{"compound": "second transition state in the aqueous cleavage of the Si-N bond of SiCl(OH)2-NHSiH3 (a cluster model of nitride with leftover Cl) by two HF", "system": "3 further explicit waters, etchant at 1 mol/L, its parts already together, associative path; at this point: H transfer", "method": "ωB97M-V/SMD//B3LYP-D4", "Si–N(leaving group) Wiberg bond index": 0.63, "intrinsic atomic orbital (IAO) charge on the Si center [e]": 1.81, "IAO charge on the leaving N [e]": -1.07}
{"compound": "silicon", "system": "substitutional C impurity neighboring a Co interstitial defect, ground-state structure at each charge state q", "method": "r²SCAN", "remark": "the pair may not be bound", "P_min (q = +1, E_F at VBM), lowest principal value of the elastic dipole tensor P_ij (P > 0 for expansion) [eV]": -13.3, "intermediate principal value of the elastic dipole tensor (positive = expansive) for charge state +1, Fermi level at the VBM [eV]": -12.9, "highest principal component of the elastic dipole tensor, P_max (charge state +1, Fermi level at the valence band maximum, positive for expansion of the host) [eV]": -11.5}
{"compound": "GeO₂ film on the Ge(001) substrate", "system": "Ge atom (bonded to 2 O at 1.77 to 1.78 Å and 2 Ge at 2.44 to 2.46 Å; 0.6 Å into the amorphous GeO2 from the interface) in a stack", "method": "r2SCAN ΔSCF on HSE06 geometries", "remark": "atoms' shifts narrowly missed their lab check; one small model of the interface; includes this model's interface dipole", "ΔBE(Ge 2p) vs. the mean in the Ge interior [eV]": 0.92}
{"compound": "a-Si₃N₄ with 4.3 NH₂ sites/nm² and 4.3 NH sites/nm²", "system": "band of the rock of CH3 bonded to Si (the 3rd highest in wavenumber of 4 such; one mode per cell) at the reacting site after the step N-H* + SiMe3(NMe2) → N-SiMe3* + HNMe2, cell area 1.2 nm²", "method": "rev-vdW-DF2", "remark": "not checked against measurements; one small patch, and a learned potential made the glass; the product may have lower forms", "IR intensity per cell with the field normal to the surface [km/mol]": 0.8}
{"compound": "reaction Rh(cod)(Cp)* → Rh(Cp)* + cod* on Rh(211) precovered with 1.1 (Cp) per nm²", "system": "1.78 nm² cell, cod: 1,5-cyclooctadiene", "method": "harmonic transition-state theory on optB88-vdW//rev-vdW-DF2", "remark": "the same calculation in rev-vdW-DF2 missed its lab check on clean surfaces' barriers; an adsorbate's ring lies on the surface, and has nearly left its metal; DFT didn't follow the whole path; may be too fast, as any rise to the separated fragments isn't counted", "log10 k_fwd (s⁻¹) at 200 °C": 9.5, "log10 k_fwd (s⁻¹) at 300 °C": 10.3, "log10 k_fwd (s⁻¹) at 400 °C": 10.9}
{"compound": "the reaction SiI2CH2CHCH2* → CH2CHCH2* + SiI2* on Co/Si-terminated CoSi2(110)", "method": "RPBE//rev-vdW-DF2", "remark": "not checked against measurements; an adsorbate has partly split", "energy of reaction with all species adsorbed separately [eV]": 0.37}
{"compound": "monoclinic-phase HfO₂(1̄11) with no adsorbates", "system": "reaction WCl5 → WCl4* + Cl* (dissociative adsorption), 1.31 nm² surface cell", "method": "RPBE//r2SCAN+rVV10", "remark": "r2SCAN+rVV10 missed its lab check on barriers", "E_a (relative to the adsorbed state) [eV]": 0.42, "saddle-point energy relative to the separated reactants [eV]": -1.03, "reverse barrier [eV]": 0.29}
{"compound": "Si-Si bond breaking in SiH₂-Si by OH⁻/N(CH₃)₄⁺ in water, edge site, ten-atom Si cage with H termination, (100)-face cluster model", "system": "1 M pre-complexed etchant, +3 explicit H2O, associative route", "method": "LC-ωPBE-D3(BJ)/SMD//B3LYP-D4", "remark": "this method missed its lab check; the change with temperature is unreliable", "lg(k/s⁻¹) per bond from Eyring theory at 80 °C and c(preassociated etchant) = 1 mol/L": 2.9}
{"compound": "amorphous In-Zn oxide (In:Zn = 1:2)", "system": "In atom (bonded to 6 O at 2.08 to 2.42 Å), defect-free, quenched sample 4", "method": "HSE06 on r2SCAN geometries", "remark": "such values missed their lab check, which had only other elements; a learned potential made the glass", "¹¹⁵In NQCC (C_Q) [MHz]": -146}
{"compound": "bare, unpassivated (101̄0) AlN", "system": "C atom (in C2H6N; bonded to 2 H and N, and to N of the surface) of reacted Sn(NMe2)4 (split into C4H12N2Sn (on Al and N), C2H6N (on Al and N) and C2H6N (on Al)), adsorbed at an areal density of 0.59/nm²", "method": "r2SCAN+rVV10", "remark": "other products may be lower", "d(C–H) [Å]": 1.10, "d(C–N) [Å]": 1.50, "C–N(surf) bond length [Å]": 1.48, "z − z(top heavy atom of the adsorbate-free surface) [Å]": 1.4}
{"compound": "near-interface oxygen interstitial in a-Al₂O₃/bixbyite-In₂O₃(001)", "system": "7.5 Å into the bixbyite In2O3 from interface 1, bonded to 1 In + 2 O at charge +2, bonded to 4 In at charge -2", "method": "TASK", "remark": "one site in one model; the defect moves or rebonds away from this site; its depth differs with its charge; the same calculation in HSE06 missed its lab check", "effective electron correlation energy, U_eff, of the defect in charge state 0 [eV]": 1.52, "effective electron correlation energy, U_eff, of the defect in charge state -1 [eV]": -0.56}
{"compound": "reaction AlH3(N(CH3)3)* → AlH2(N(CH3)3)* + H* on Al-terminated θ-CuAl2(001) precovered with 1.1 iPr-amd per nm²", "system": "1.83 nm² cell, iPr-amd: N,N'-diisopropylacetamidinate", "method": "RPBE//rev-vdW-DF2", "remark": "the saddle is mainly another motion than the bond's breaking", "activation energy (E_a) relative to the adsorbed reactant state [eV]": 0.63, "transition-state energy referenced to the vapor-phase reactant [eV]": 0.21}
{"compound": "α-quartz GeO2", "space_group": "P3121", "system": "Hf on Ge's site next to interstitial H, charge 0, spin 1/2, about C1 symmetry, nucleus: O with 2 Ge at 1.73 to 1.80 Å, 1.8 Å from the atom with the most spin", "method": "HSE06", "remark": "this charge is never the stable one", "p-orbital spin population in the atom's PAW sphere [electrons]": 0.118}
{"compound": "one C atom on free-standing graphene with a trivacancy", "method": "RPBE-D3(0) on r2SCAN+rVV10 geometries", "remark": "barely checked against measurements", "E_ads at the preferred site (vs. isolated atom, > 0 if bound) [eV]": 10.62, "ΔE vs a pristine-sheet adatom (deepest site) [eV]": -9.48}
{"compound": "amorphous In-Zn oxide (In:Zn = 1:5)", "system": "O atom (bonded to 1 In and 3 Zn; 3.13 Å from the defect) at an O vacancy (charge 0; the missing O was bonded to 1 In and 3 Zn; nearest metals Zn at 1.5 Å, Zn at 2.0 Å, Zn at 2.4 Å, In at 2.5 Å and Zn at 3.1 Å)", "method": "HSE06 on r2SCAN geometries", "remark": "such values missed their lab check; a learned potential made the glass", "¹⁷O C_Q [MHz]": 2.09}
{"compound": "amorphous InGaO_x (In/Ga = 1/1)", "system": "O atom (bonded to 4 In; to 3 In without the defect; 3.18 Å from the defect) at an O vacancy (charge 0; the missing O was bonded to 1 In and 2 Ga; nearest metals Ga at 1.5 Å, Ga at 1.7 Å, In at 2.3 Å, In at 3.5 Å and In at 3.6 Å)", "method": "r²SCAN", "remark": "such values missed their lab check; a learned potential made the glass", "¹⁷O C_Q [MHz]": 4.11, "η (EFG)": 0.34}
{"compound": "Aurivillius-phase strontium bismuth tantalate", "space_group": "Cmc2₁", "system": "substitutional Ir impurity at the Bi site", "method": "HSE06", "Ir–O nearest-neighbour bond length for charge +1 [Å]": 1.92, "magnitude of the Ir displacement from its lattice site for defect charge +1 [Å]": 0.43, "Ir–O nearest-neighbour bond length for charge 0 [Å]": 1.94, "magnitude of the Ir displacement from its lattice site for defect charge 0 [Å]": 0.44, "Ir–O nearest-neighbour bond length for charge -1 [Å]": 1.95, "magnitude of the Ir displacement from its lattice site for defect charge -1 [Å]": 0.98}
{"compound": "hydroxyl-terminated α-Al₂O₃(0001), 15.3 bridging OH per nm²", "system": "reaction O-H* + (O)2SiHCl* → (O)3SiH* + HCl (later ligand exchange; following O-H* + SiHCl3 → O-SiHCl2* + HCl and then O-H* + O-SiHCl2* → (O)2SiHCl* + HCl; the grafted Si is bonded to two O of the surface), 1.37 nm² surface cell", "method": "r2SCAN+rVV10", "remark": "not checked against measurements", "reaction energy ΔE_r to the isolated products [eV]": 0.89}
{"compound": "Ge-Si hydrolysis step in acidic wet etching of SiGe (modeled by the GeH(SiH₃)(OH)-SiH₃ cluster) with aqueous H₃O⁺", "system": "with 3 extra water molecules treated explicitly, 1 mol L⁻¹ etchant, direct pathway involving no adduct", "method": "ωB97M-V/C-PCM//B3LYP-D4", "remark": "this method missed its lab check; the change with temperature is unreliable; a structure keeps a stray imaginary mode; probably too high, as the hydronium must stay beside the bond; ωB97M-V's barriers for Ge and SiGe are far above those from measured etch rates", "log10 k (Eyring, per bond, k in s⁻¹, 80 °C, 1 M etchant)": -17.7, "log10 k (Eyring, per bond, k in s⁻¹, 160 °C, 1 M etchant)": -13.7}
{"compound": "amorphous InGaZnO₄ with a surface OH density of 6.9 nm⁻²", "system": "band of the Ga-O stretch of OH bonded to Ga (the higher in wavenumber of 2 such; one mode per cell) at the reacting site before the step O-H* + WF6 → O-WF5* + HF, cell area 1.2 nm²", "method": "PBEsol", "remark": "one small patch, and a learned potential made the glass", "mean bond length ⟨r⟩ of the stretching bonds [Å]": 1.785}
{"compound": "magnesium oxide", "system": "substitutional F impurity at the O site neighboring a substitutional Sc impurity at the Mg site, charge +1, spin 1/2, about C2v symmetry, nucleus: F with 5 Mg at 2.08 to 2.24 Å and 1 Sc at 2.26 Å, part of the defect, 2.26 Å from the atom with the most spin", "method": "PBEsol on HSE06 geometries", "remark": "in a test radical the isotropic part was over 25% off the all-electron value", "¹⁹F isotropic hyperfine interaction A_iso [MHz]": 259, "axial component b of the fluorine-19 hyperfine interaction (A∥ = a_iso + 2b) [MHz]": 21.6}
{"compound": "pristine (101̄0) face of GaN", "system": "ordered monolayer of the phosphonic acid C8H19O3P (R-PO(OH)2 → RPO3H* + H*, R = octyl, H* on a surface anion), Γ = 4.06 molecules nm⁻², 2/cell", "method": "r2SCAN+rVV10 on rev-vdW-DF2 geometries", "remark": "this kind of calculation missed its lab check; such changes were mostly too negative; protons moved, so the layer isn't quite the equation's product", "work function shift ΔΦ on coating (vacuum-level step, excluding band bending) [eV]": 0.55}
{"compound": "TaN(001)–amorphous Al₂O₃–TaN(001) junction with O added at an areal density of 4.8 nm⁻²", "system": "O atom (bonded to 3 Al at 1.79 to 1.97 Å; 2.6 Å from the defect's centre; 3.8 Å into the amorphous Al2O3 from the electrode's outer plane) at F on O's site (2.1 Å into the amorphous Al2O3 from the electrode's outer plane) in a stack", "method": "PBEsol ΔSCF on r2SCAN geometries", "remark": "atoms' shifts narrowly missed their lab check; one small model of the interface; the stack has a lower, rebuilt form; the shift's zero is unsure by a few tenths of an eV", "O 1s XPS chemical shift from the mean binding energy 3–5.5 Å from the metal electrode in defect-free amorphous Al₂O₃ [eV]": -0.06, "O 1s ΔBE, initial-state part (ref. mean line 3–5.5 Å from the metal in defect-free a-Al₂O₃) [eV]": 0.09, "final-state contribution to the O 1s core-level shift relative to the average line 3 to 5.5 Å from the metal in defect-free amorphous Al₂O₃ [eV]": -0.15}
{"compound": "amorphous In-Ga-Zn oxide (In:Ga:Zn = 3:1:1)", "system": "O atom (bonded to 1 In, 1 Ga and 1 Zn; 2.87 Å from the defect) at an O vacancy holding one H (charge +1; as H on metal; the missing O was bonded to 3 In; nearest metals In at 2.0 Å, In at 2.1 Å, In at 2.3 Å, Zn at 2.8 Å and Ga at 3.3 Å)", "method": "HSE06 on r2SCAN geometries", "remark": "such values missed their lab check; a learned potential made the glass; includes a lasting rearrangement of the glass; the sign means little, as η is near 1", "¹⁷O C_Q [MHz]": -5.19}